Calculated properties

| compound | space group | case | method | remark | result |
|---|---|---|---|---|---|
| a-SiO2 (4.1 OH/nm²) | - | reaction [C2H2N3]* + HfCl4 → Cl* + [C2H2N3]HfCl3 at a full inhibitor layer of 1,2,4-triazole (bound by triazole + OH* → C2H2N3* + H2O; 3.4 per nm²), less one molecule per cell,, 1.45 nm² cell | optB88-vdW//r2SCAN+rVV10 | not checked against measurements; one patch of a glass that a learned potential made; the slab has a lower form | transition-state energy (relative to the separated reactants) -0.22 eV; activation barrier (from the adsorbed state) 1.44 eV; reaction energy (from the separated reactants to the adsorbed products) -1.32 eV; reaction energy (from the separated reactants to the separated products) 0.31 eV |
| cyclo[C(C(CH2)(CH3))CHCHC(CH3)CHCH]* → cyclo[C(C(CH2)2)CHCHC(CH3)CHCH]* + H* on Ru(10-15) | - | - | r2SCAN+rVV10//rev-vdW-DF2 | the same calculation in rev-vdW-DF2 missed its lab check | activation barrier from the adsorbed reactant 0.37 eV; energy of the transition state relative to the gas-phase reactant -4.19 eV |
| intergranular diffusion of titanium along the Σ5(310)[001] symmetrical tilt boundary of bcc molybdenum | - | - | r2SCAN | this method missed its lab check | activation energy including any defect formation (along [001]) 3.02 eV; activation energy including any defect formation (along [1-30]) 3.40 eV; activation energy in the easiest direction minus the bulk's -1.54 eV; activation energy in the easiest direction minus the bulk's, plus the segregation energy -1.48 eV |
| Pmn21-HfO2 (polar orthorhombic) as a freestanding (101) slab 4 cation layers thick | - | indexed on a 3.4 × 5.1 × 3.8 Å cell, bare, faces named by its polarization as cut | HSE06 on r2SCAN+rVV10 geometries | not checked against measurements | energy of the crystal that it was cut from relative to the bulk monoclinic (P21/c) phase 135.6 meV per cation |
| a-InGaZnO4 (low density, 5.53 g/cc) | - | O atom (bonded to 1 In and 2 Ga at 1.83 to 2.19 Å), defect-free, quenched sample 3 | r2SCAN with semicore states | such values missed their lab check; a learned potential made the glass | quadrupole coupling C_Q of ¹⁷O 4.92 MHz |
| bare Si(100), with buckled dimers (p(2×2)) | - | intact adsorbed H2S, coverage 0.85 per nm² | r2SCAN on r2SCAN+rVV10 geometries | at best metastable, as a reacted form is lower | shift of the vacuum level by the adsorbate (relative to the adsorbate-free surface) -0.47 eV |
| alpha-Al2O3 | - | H–Zn defect pair (H(i)–Zn(Al)), charge 0 | r2SCAN | such values missed their lab check | initial-state O 1s binding-energy shift from the perfect crystal (one atom 1.5 Å from the defect's centre) 1.71 eV; initial-state O 1s binding-energy shift from the perfect crystal (one atom 1.6 Å from the defect's centre) 0.18 eV; initial-state O 1s binding-energy shift from the perfect crystal (one atom 2.1 Å from the defect's centre) -0.07 eV; initial-state O 1s binding-energy shift from the perfect crystal (one atom 2.2 Å from the defect's centre) -0.42 eV; initial-state O 1s binding-energy shift from the perfect crystal (one atom 2.5 Å from the defect's centre) -0.33 eV; initial-state O 1s binding-energy shift from the perfect crystal (one atom 2.6 Å from the defect's centre) 0.09 eV |
| the aqueous conversion of [TiO(H2O)5]²⁺ (octahedral, singlet) to [Ti(OH)2(H2O)4]²⁺ (octahedral, singlet) | - | balanced by liquid water | LC-ωPBE-D3(BJ)/SMD//B3LYP-D4 with no outer waters | not checked against measurements | standard Gibbs energy change at 25 °C 15.5 kJ/mol |
| β-Si3N4 | No. 176 | P–O defect pair (P(Si)–O(N)), charge -2, on the N site with 3 Si at 1.73 Å, atom: Si with 1 O at 1.63 Å and 3 N at 1.73 to 1.75 Å, 1.6 Å from the defect | r2SCAN ΔSCF | such values missed their lab check; the frozen core may make Si's shifts 10 to 20% too large | core-level Si 2p binding-energy shift (relative to the perfect crystal) -0.49 eV; initial-state part of the Si 2p shift (relative to the perfect crystal) -0.61 eV; final-state (screening) part of the Si 2p shift (relative to the perfect crystal) 0.12 eV |
| the reaction SiH4* → SiH3* + H* on Rh(111) precovered with 7.0 Cl per nm² | - | 1.01 nm² cell | harmonic transition-state theory on rev-vdW-DF2 | this method missed its lab check on clean surfaces' barriers | log10 of the reaction probability per collision from the gas (300 °C, if the layer doesn't block it) 0.0 |
| adsorbate-free Cu(111) | - | Mo atom (in Cl3MoO; bonded to O and 3 Cl, and to 2 Cu of the surface) of the adsorbed product of the step MoOCl4 → MoOCl3* + Cl*, coverage 1.14 per nm² | RPBE ΔSCF on r2SCAN+rVV10 geometries | its lab check passed, but had no case like this; may be in another magnetic state; its calibration, in a metal, may not carry over; the product may have lower forms; less sure for a transition metal in a compound | core-level Mo 3d5/2 binding energy (from the Fermi level, calibrated to one measured line) 228.70 eV |